crystal & case & functional & remark & result \\
\hline
amorphous InGaZnO_x (In/Ga/Zn molar ratio 1/1/4) & H atom (neighbours Zn at 1.64 Å (which has 3 O), In at 2.13 Å (6 O); nearest O at 2.60 and 2.65 Å) at an O vacancy with one H 2.3 Å away (charge 0; as H on metal; the missing O was bonded to 1 In and 3 Zn; the metals nearest to the vacant site are Zn at 1.7 Å, Zn at 1.8 Å, Zn at 1.8 Å, In at 2.3 Å and Ga at 3.6 Å) & LAK on r2SCAN geometries & a learned potential made the glass; it may ionize in a larger cell; this form is never the stable one in HSE06 & net s spin on the atom (in its PAW sphere) 0.035 electrons \\
amorphous gallium zinc oxide with an atomic Ga:Zn ratio of 5:1 & O atom (neighbours Ga at 1.79 Å (which has 3 O), Ga at 2.02 Å (5 O), Ga at 2.16 Å (5 O); 3.0 Å from the defect) at an O vacancy (charge +1; the missing O was bonded to 3 Ga; nearest metals Ga at 1.5 Å, Ga at 1.7 Å, Ga at 3.0 Å, Ga at 3.2 Å and Ga at 3.6 Å) & LAK on r2SCAN geometries & a learned potential made the glass; this form is never the stable one in HSE06 & net s spin on the atom (in its PAW sphere) 0.004 electrons; net p spin on the atom (in its PAW sphere) 0.078 electrons \\
amorphous InGaZnO_x (In/Ga/Zn molar ratio 2/3/1) & O atom (neighbours Ga at 1.89 Å (which has 5 O), Zn at 1.99 Å (5 O), In at 2.07 Å (3 O); 2.92 Å from the defect) at an O vacancy holding one H (charge 0; as H on metal; the missing O was bonded to 1 In and 2 Ga; nearest metals Ga at 1.8 Å, Ga at 2.0 Å, In at 2.5 Å, In at 2.6 Å and Ga at 3.5 Å) & HSE06 on r2SCAN geometries & a learned potential made the glass; it may ionize in a larger cell; this form is never the stable one in HSE06 & net s spin on the atom (in its PAW sphere) 0.008 electrons; net p spin on the atom (in its PAW sphere) 0.035 electrons \\
Ga₂O₃ in the amorphous phase & Ga atom (neighbours O at 1.84, 1.86, 1.86, 1.94 and 2.10 Å; nearest metal Ga at 2.87 Å; 4.7 Å from the defect) at an O vacancy with one H 2.9 Å away (charge 0; as H on metal; the missing O was bonded to 3 Ga; the metals nearest to the vacant site are Ga at 1.4 Å, Ga at 1.8 Å, Ga at 2.6 Å, Ga at 3.4 Å and Ga at 3.5 Å) & HSE06 on r2SCAN geometries & a learned potential made the glass; this form is never the stable one in HSE06 & net s spin on the atom (in its PAW sphere) 0.003 electrons; net p spin on the atom (in its PAW sphere) 0.004 electrons; net d spin on the atom (in its PAW sphere) 0.001 electrons \\
amorphous In-Ga-Zn oxide (In:Ga:Zn = 1:1:2) & Zn atom (neighbours O at 1.91, 1.98 and 2.05 Å; nearest metal In at 3.00 Å; 2.16 Å from the defect) at an O vacancy with one H 4.7 Å away (charge 0; as H on metal; the missing O was bonded to 1 In and 2 Zn; the metals nearest to the vacant site are In at 1.6 Å, Zn at 2.2 Å, Zn at 2.4 Å, Zn at 3.1 Å and Ga at 3.4 Å) & LAK on r2SCAN geometries & a learned potential made the glass; it may ionize in a larger cell; this form is never the stable one in HSE06 & net s spin on the atom (in its PAW sphere) 0.019 electrons; net p spin on the atom (in its PAW sphere) 0.021 electrons; net d spin on the atom (in its PAW sphere) 0.012 electrons \\
amorphous InGaZnO_x (In/Ga/Zn molar ratio 2/1/2) & H atom (neighbours Ga at 1.61 Å (which has 3 O), Zn at 1.86 Å (3 O); nearest O at 2.65 and 2.72 Å) at an O vacancy holding one H (charge 0; as H on metal; the missing O was bonded to 2 Ga and 1 Zn; nearest metals Ga at 1.7 Å, Zn at 1.9 Å, Ga at 2.3 Å, Zn at 3.0 Å and In at 3.4 Å) & LAK on r2SCAN geometries & a learned potential made the glass; it may ionize in a larger cell; this form is never the stable one in HSE06 & net s spin on the atom (in its PAW sphere) 0.018 electrons \\
amorphous indium zinc oxide with an atomic In:Zn ratio of 2:1 & In atom (neighbours O at 2.07, 2.13, 2.15, 2.18 and 2.22 Å; nearest metal In at 2.93 Å; 5.6 Å from the defect) at an O vacancy holding one H (charge 0; as H on metal; the missing O was bonded to 3 In; nearest metals In at 1.8 Å, In at 2.3 Å, In at 2.3 Å, Zn at 3.1 Å and In at 3.5 Å) & HSE06 on r2SCAN geometries & a learned potential made the glass; it may ionize in a larger cell; this form is never the stable one in HSE06 & net s spin on the atom (in its PAW sphere) 0.002 electrons; net p spin on the atom (in its PAW sphere) 0.001 electrons; net d spin on the atom (in its PAW sphere) 0.000 electrons \\
amorphous InGaZnO_x (In/Ga/Zn molar ratio 4/2/3) & O atom (neighbours Ga at 1.90 Å (which has 4 O), Zn at 1.95 Å (4 O), In at 2.13 Å (4 O); 2.39 Å from the defect) at an O vacancy with one H 3.1 Å away (charge 0; as H on metal; the missing O was bonded to 1 In, 1 Ga and 2 Zn; the metals nearest to the vacant site are Zn at 1.9 Å, In at 2.2 Å, In at 2.4 Å, Ga at 2.7 Å and Ga at 3.4 Å) & HSE06 on r2SCAN geometries & a learned potential made the glass; it may ionize in a larger cell; this form is never the stable one in HSE06 & net s spin on the atom (in its PAW sphere) 0.005 electrons; net p spin on the atom (in its PAW sphere) 0.043 electrons \\
amorphous gallium zinc oxide with an atomic Ga:Zn ratio of 2:1 & H atom (neighbours Ga at 1.67 Å (which has 4 O), Zn at 1.86 Å (4 O); nearest O at 2.43 and 2.50 Å) at an O vacancy holding one H (charge 0; as H on metal; the missing O was bonded to 2 Ga and 2 Zn; nearest metals Ga at 1.8 Å, Ga at 2.0 Å, Zn at 2.1 Å, Zn at 2.7 Å and Zn at 2.8 Å) & r2SCAN & a learned potential made the glass; this form is never the stable one in HSE06 & net s spin on the atom (in its PAW sphere) 0.042 electrons \\
low-density a-InGaZnO₄ (ρ = 5.53 g/cm³) & In atom (neighbours O at 2.08, 2.11, 2.12, 2.12 and 2.15 Å; nearest metal Zn at 3.05 Å; 4.89 Å from the defect) at an O vacancy holding one H (charge 0; as H on metal; the missing O was bonded to 1 In, 1 Ga and 1 Zn; nearest metals Ga at 1.7 Å, Zn at 2.2 Å, In at 2.6 Å, Zn at 3.1 Å and Zn at 3.5 Å) & LAK on r2SCAN geometries & a learned potential made the glass; this form is never the stable one in HSE06 & net s spin on the atom (in its PAW sphere) 0.001 electrons; net p spin on the atom (in its PAW sphere) -0.002 electrons; net d spin on the atom (in its PAW sphere) 0.001 electrons \\
amorphous InGaZnO_x (In/Ga/Zn molar ratio 2/1/1) & In atom (neighbours O at 2.08, 2.10, 2.12 and 2.38 Å; nearest metal Ga at 3.13 Å; 1.92 Å from the defect) with the most spin in its sphere at an O vacancy with one H 2.3 Å away (charge 0; as H on metal; the missing O was bonded to 4 In; the metals nearest to the vacant site are In at 1.9 Å, In at 2.3 Å, In at 2.6 Å, In at 2.8 Å and In at 3.5 Å) & r2SCAN & a learned potential made the glass; this form is never the stable one in HSE06 & net s spin on the atom (in its PAW sphere) 0.107 electrons; net p spin on the atom (in its PAW sphere) 0.085 electrons; net d spin on the atom (in its PAW sphere) 0.004 electrons \\
amorphous InGaZnO_x (In/Ga/Zn molar ratio 10/1/1) & In atom (neighbours O at 2.08, 2.12, 2.13, 2.16 and 2.19 Å; nearest metal In at 3.07 Å; 2.2 Å from the defect) at an O vacancy (charge +1; the missing O was bonded to 2 In and 1 Ga; nearest metals In at 1.8 Å, In at 2.2 Å, Ga at 2.8 Å, In at 3.2 Å and In at 3.5 Å) & HSE06 on r2SCAN geometries & a learned potential made the glass; it may ionize in a larger cell; this form is never the stable one in HSE06 & net s spin on the atom (in its PAW sphere) 0.005 electrons; net p spin on the atom (in its PAW sphere) 0.007 electrons; net d spin on the atom (in its PAW sphere) 0.005 electrons \\
amorphous InGaZnO_x (In/Ga/Zn molar ratio 5/1/3) & In atom (neighbours O at 2.15, 2.16, 2.16, 2.19 and 2.21 Å; nearest metal In at 3.25 Å; 4.23 Å from the defect) at an O vacancy holding one H (charge 0; as H on metal; the missing O was bonded to 2 In and 2 Zn; nearest metals Zn at 2.0 Å, In at 2.1 Å, In at 2.1 Å, Zn at 3.2 Å and Zn at 3.5 Å) & LAK on r2SCAN geometries & a learned potential made the glass; it may ionize in a larger cell; this form is never the stable one in HSE06 & net s spin on the atom (in its PAW sphere) 0.001 electrons; net p spin on the atom (in its PAW sphere) 0.000 electrons; net d spin on the atom (in its PAW sphere) 0.000 electrons \\
amorphous InGaZnO_x (In/Ga/Zn molar ratio 4/1/1) & In atom (neighbours O at 2.12, 2.15, 2.17, 2.26 and 2.30 Å; nearest metal Ga at 3.23 Å; 1.9 Å from the defect) at an O vacancy with one H 2.0 Å away (charge 0; as H on metal; the missing O was bonded to 3 In and 1 Zn; the metals nearest to the vacant site are In at 1.9 Å, Ga at 1.9 Å, In at 2.5 Å, In at 3.0 Å and Zn at 3.0 Å) & HSE06 on r2SCAN geometries & a learned potential made the glass; the structure isn't a minimum in HSE06; it may ionize in a larger cell; this form is never the stable one in HSE06 & net s spin on the atom (in its PAW sphere) 0.048 electrons; net p spin on the atom (in its PAW sphere) 0.041 electrons; net d spin on the atom (in its PAW sphere) 0.012 electrons \\
amorphous InGaZnO_x (In/Ga/Zn molar ratio 3/1/2) & In atom (neighbours O at 2.16, 2.18, 2.20, 2.20, 2.22 and 2.30 Å; nearest metal In at 3.18 Å; 5.02 Å from the defect) at an O vacancy with one H 3.6 Å away (charge 0; as H on metal; the missing O was bonded to 3 In and 1 Ga; the metals nearest to the vacant site are Zn at 1.7 Å, Ga at 1.8 Å, In at 2.5 Å, Zn at 2.9 Å and Zn at 3.5 Å) & r2SCAN & a learned potential made the glass; this form is never the stable one in HSE06 & net s spin on the atom (in its PAW sphere) 0.006 electrons; net p spin on the atom (in its PAW sphere) 0.004 electrons; net d spin on the atom (in its PAW sphere) 0.001 electrons \\
amorphous InGaZnO_x (In/Ga/Zn molar ratio 3/2/1) & O atom (neighbours Ga at 1.85 Å (which has 3 O), Ga at 1.92 Å (4 O), Zn at 2.48 Å (5 O), In at 2.49 Å (6 O); 2.53 Å from the defect) at an O vacancy with one H 3.4 Å away (charge 0; as H on metal; the missing O was bonded to 2 In and 2 Ga; the metals nearest to the vacant site are Ga at 1.9 Å, In at 2.0 Å, Zn at 2.2 Å, Ga at 2.9 Å and Zn at 3.7 Å) & r2SCAN & a learned potential made the glass; this form is never the stable one in HSE06 & net s spin on the atom (in its PAW sphere) 0.005 electrons; net p spin on the atom (in its PAW sphere) 0.058 electrons \\
amorphous indium zinc oxide with an atomic In:Zn ratio of 1:5 & Zn atom (neighbours O at 1.86, 1.94 and 1.98 Å; nearest metal Zn at 2.62 Å; 2.21 Å from the defect) at an O vacancy with one H 2.7 Å away (charge 0; as H on metal; the missing O was bonded to 1 In and 2 Zn; the metals nearest to the vacant site are In at 1.7 Å, Zn at 2.2 Å, Zn at 2.5 Å, Zn at 2.6 Å and Zn at 3.1 Å) & r2SCAN & a learned potential made the glass; this form is never the stable one in HSE06 & net s spin on the atom (in its PAW sphere) 0.002 electrons; net p spin on the atom (in its PAW sphere) 0.020 electrons; net d spin on the atom (in its PAW sphere) 0.018 electrons \\
amorphous InGaZnO_x (In/Ga/Zn molar ratio 1/3/6) & In atom (neighbours O at 2.13, 2.14, 2.19 and 2.22 Å; nearest metal Zn at 3.23 Å; 2.28 Å from the defect) with the most spin in its sphere at an O vacancy holding one H (charge 0; as H on metal; the missing O was bonded to 3 In and 1 Zn; nearest metals Zn at 2.3 Å, In at 2.3 Å, In at 2.3 Å, In at 2.6 Å and In at 3.0 Å) & r2SCAN & a learned potential made the glass; it may ionize in a larger cell; this form is never the stable one in HSE06 & net s spin on the atom (in its PAW sphere) 0.138 electrons; net p spin on the atom (in its PAW sphere) 0.028 electrons; net d spin on the atom (in its PAW sphere) 0.002 electrons \\
amorphous indium gallium oxide with an atomic In:Ga ratio of 3:1 & Ga atom (neighbours O at 1.82, 1.82 and 1.95 Å; nearest metal In at 3.05 Å; 1.74 Å from the defect) with the most spin in its sphere at an O vacancy (charge +1; the missing O was bonded to 2 In and 1 Ga; nearest metals Ga at 1.7 Å, In at 2.3 Å, In at 2.4 Å, In at 3.1 Å and Ga at 3.5 Å) & HSE06 on r2SCAN geometries & a learned potential made the glass; this form is never the stable one in HSE06 & net s spin on the atom (in its PAW sphere) 0.093 electrons; net p spin on the atom (in its PAW sphere) 0.110 electrons; net d spin on the atom (in its PAW sphere) 0.009 electrons \\
amorphous indium gallium oxide with an atomic In:Ga ratio of 1:1 & H atom (neighbours In at 1.77 Å (which has 4 O), In at 1.91 Å (5 O); nearest O at 2.34 and 2.67 Å) at an O vacancy with one H 3.4 Å away (charge 0; as H on metal; the missing O was bonded to 3 In and 1 Ga; the metals nearest to the vacant site are In at 1.6 Å, Ga at 2.2 Å, In at 2.3 Å, In at 3.3 Å and Ga at 3.6 Å) & HSE06 on r2SCAN geometries & a learned potential made the glass; this form is never the stable one in HSE06 & net s spin on the atom (in its PAW sphere) 0.003 electrons \\
amorphous indium gallium oxide with an atomic In:Ga ratio of 1:5 & Ga atom (neighbours O at 1.84, 1.89, 1.91 and 2.02 Å; nearest metal Ga at 3.15 Å; 5.85 Å from the defect) at an O vacancy holding one H (charge 0; as H on metal; the missing O was bonded to 1 In and 2 Ga; nearest metals Ga at 1.9 Å, In at 2.2 Å, Ga at 2.3 Å, Ga at 3.1 Å and Ga at 3.5 Å) & r2SCAN & a learned potential made the glass; this form is never the stable one in HSE06 & net s spin on the atom (in its PAW sphere) 0.006 electrons; net p spin on the atom (in its PAW sphere) 0.005 electrons; net d spin on the atom (in its PAW sphere) 0.001 electrons \\
amorphous InGaZnO_x (In/Ga/Zn molar ratio 1/3/2) & In atom (neighbours O at 2.07, 2.07, 2.16, 2.18 and 2.26 Å; nearest metal Ga at 2.89 Å; 5.34 Å from the defect) at an O vacancy holding one H (charge 0; as H on metal; the missing O was bonded to 2 Ga and 1 Zn; nearest metals Ga at 2.0 Å, Zn at 2.0 Å, Ga at 2.1 Å, Ga at 3.4 Å and Zn at 3.9 Å) & LAK on r2SCAN geometries & a learned potential made the glass; this form is never the stable one in HSE06 & net s spin on the atom (in its PAW sphere) 0.002 electrons; net p spin on the atom (in its PAW sphere) 0.000 electrons; net d spin on the atom (in its PAW sphere) 0.000 electrons \\
amorphous indium zinc oxide with an atomic In:Zn ratio of 1:1 & Zn atom (neighbours O at 1.88, 1.90 and 1.95 Å; nearest metal In at 3.02 Å; 4.5 Å from the defect) at an O vacancy holding one H (charge 0; as H on metal; the missing O was bonded to 3 In; nearest metals In at 2.0 Å, In at 2.3 Å, Zn at 2.8 Å, In at 2.8 Å and Zn at 3.2 Å) & LAK on r2SCAN geometries & a learned potential made the glass; it may ionize in a larger cell; this form is never the stable one in HSE06 & net s spin on the atom (in its PAW sphere) 0.007 electrons; net p spin on the atom (in its PAW sphere) 0.021 electrons; net d spin on the atom (in its PAW sphere) 0.016 electrons \\
amorphous indium gallium oxide with an atomic In:Ga ratio of 1:2 & O atom (neighbours Ga at 1.83 Å (which has 4 O), Ga at 1.84 Å (4 O), In at 2.16 Å (4 O); 3.11 Å from the defect) at an O vacancy holding one H (charge 0; as H on metal; the missing O was bonded to 1 In and 2 Ga; nearest metals Ga at 1.7 Å, In at 2.1 Å, Ga at 2.4 Å, In at 3.0 Å and Ga at 3.6 Å) & LAK on r2SCAN geometries & a learned potential made the glass; it may ionize in a larger cell; this form is never the stable one in HSE06 & net s spin on the atom (in its PAW sphere) 0.006 electrons; net p spin on the atom (in its PAW sphere) 0.034 electrons \\
amorphous indium zinc oxide with an atomic In:Zn ratio of 5:1 & O atom (neighbours In at 2.10 Å (which has 5 O), In at 2.17 Å (5 O), In at 2.27 Å (6 O), In at 2.34 Å (5 O); 2.79 Å from the defect) at an O vacancy with one H 3.6 Å away (charge 0; as H on metal; the missing O was bonded to 4 In; the metals nearest to the vacant site are In at 2.0 Å, In at 2.2 Å, In at 2.4 Å, In at 2.5 Å and In at 3.5 Å) & HSE06 on r2SCAN geometries & a learned potential made the glass; it may ionize in a larger cell; this form is never the stable one in HSE06 & net s spin on the atom (in its PAW sphere) 0.005 electrons; net p spin on the atom (in its PAW sphere) 0.034 electrons \\
amorphous indium zinc oxide with an atomic In:Zn ratio of 1:2 & O atom (neighbours Zn at 1.96 Å (which has 4 O), Zn at 1.98 Å (4 O), Zn at 2.01 Å (5 O), In at 2.12 Å (4 O); 3.17 Å from the defect) at an O vacancy with one H 2.0 Å away (charge 0; as H on metal; the missing O was bonded to 2 In and 2 Zn; the metals nearest to the vacant site are Zn at 1.9 Å, In at 2.0 Å, In at 2.2 Å, Zn at 3.0 Å and Zn at 3.3 Å) & LAK on r2SCAN geometries & a learned potential made the glass; it may ionize in a larger cell; this form is never the stable one in HSE06 & net s spin on the atom (in its PAW sphere) 0.005 electrons; net p spin on the atom (in its PAW sphere) 0.050 electrons \\
amorphous gallium zinc oxide with an atomic Ga:Zn ratio of 1:5 & O atom (neighbours Zn at 1.92 Å (which has 4 O), Zn at 1.93 Å (4 O), Zn at 2.00 Å (4 O), Zn at 2.03 Å (3 O); 6.33 Å from the defect) at an O vacancy holding one H (charge 0; as H on metal; the missing O was bonded to 2 Ga and 1 Zn; nearest metals Ga at 1.9 Å, Ga at 2.1 Å, Zn at 2.5 Å, Zn at 2.8 Å and Zn at 2.8 Å) & HSE06 on r2SCAN geometries & a learned potential made the glass; it may ionize in a larger cell; this form is never the stable one in HSE06 & net s spin on the atom (in its PAW sphere) 0.008 electrons; net p spin on the atom (in its PAW sphere) 0.038 electrons \\
amorphous gallium zinc oxide with an atomic Ga:Zn ratio of 1:1 & H atom (neighbours Zn at 1.68 Å (which has 3 O), Zn at 1.72 Å (3 O); nearest O at 2.60 and 2.82 Å) at an O vacancy holding one H (charge 0; as H on metal; the missing O was bonded to 1 Ga and 3 Zn; nearest metals Zn at 1.9 Å, Zn at 2.1 Å, Ga at 2.1 Å, Zn at 3.0 Å and Ga at 3.3 Å) & LAK on r2SCAN geometries & a learned potential made the glass; the structure isn't a minimum in HSE06; it may ionize in a larger cell; this form is never the stable one in HSE06 & net s spin on the atom (in its PAW sphere) 0.003 electrons \\
amorphous gallium zinc oxide with an atomic Ga:Zn ratio of 1:2 & Ga atom (neighbours O at 1.82, 1.84 and 1.88 Å; nearest metal Zn at 3.02 Å; 1.88 Å from the defect) with the most spin in its sphere at an O vacancy holding one H (charge 0; as H on metal; the missing O was bonded to 1 Ga and 2 Zn; nearest metals Zn at 1.7 Å, Ga at 1.9 Å, Zn at 2.3 Å, Zn at 3.2 Å and Zn at 3.4 Å) & HSE06 on r2SCAN geometries & a learned potential made the glass; it may ionize in a larger cell; this form is never the stable one in HSE06 & net s spin on the atom (in its PAW sphere) 0.109 electrons; net p spin on the atom (in its PAW sphere) 0.115 electrons; net d spin on the atom (in its PAW sphere) 0.008 electrons \\
amorphous InGaZnO_x (In/Ga/Zn molar ratio 1/2/1) & O atom (neighbours Ga at 1.83 Å (which has 3 O), Ga at 1.88 Å (4 O), Ga at 2.00 Å (5 O); 2.79 Å from the defect) at an O vacancy (charge +1; the missing O was bonded to 3 Ga; nearest metals Ga at 1.8 Å, Ga at 1.9 Å, Ga at 2.2 Å, Zn at 2.8 Å and Ga at 3.5 Å) & HSE06 on r2SCAN geometries & a learned potential made the glass; this form is never the stable one in HSE06 & net s spin on the atom (in its PAW sphere) 0.006 electrons; net p spin on the atom (in its PAW sphere) 0.055 electrons \\
amorphous indium zinc oxide with an atomic In:Zn ratio of 1:3 & In atom (neighbours O at 2.15, 2.17, 2.17, 2.18, 2.26 and 2.37 Å; nearest metal Zn at 2.96 Å; 7.48 Å from the defect) at an O vacancy holding one H (charge 0; as H on metal; the missing O was bonded to 2 In and 2 Zn; nearest metals In at 2.0 Å, Zn at 2.1 Å, Zn at 2.3 Å, In at 2.6 Å and Zn at 2.7 Å) & LAK on r2SCAN geometries & a learned potential made the glass; it may ionize in a larger cell; this form is never the stable one in HSE06 & net s spin on the atom (in its PAW sphere) 0.002 electrons; net p spin on the atom (in its PAW sphere) 0.000 electrons; net d spin on the atom (in its PAW sphere) 0.000 electrons \\
amorphous In-Ga oxide (In:Ga = 2:1) & Ga atom (neighbours O at 1.83, 1.84 and 1.88 Å; H at 1.60 Å; nearest metal Ga at 3.10 Å; 1.6 Å from the defect) at an O vacancy holding one H (charge 0; as H on metal; the missing O was bonded to 2 In and 2 Ga; nearest metals Ga at 1.9 Å, Ga at 2.1 Å, In at 2.2 Å, In at 2.6 Å and Ga at 3.4 Å) & r2SCAN & a learned potential made the glass; the structure isn't a minimum in HSE06; it may ionize in a larger cell; this form is never the stable one in HSE06 & net s spin on the atom (in its PAW sphere) 0.017 electrons; net p spin on the atom (in its PAW sphere) 0.023 electrons; net d spin on the atom (in its PAW sphere) 0.003 electrons \\